DFT results

## orthorhombic CsAlSiO4 (Pnc2)
RPBE results
hole mass (harmonic mean over directions): 4.913 m_e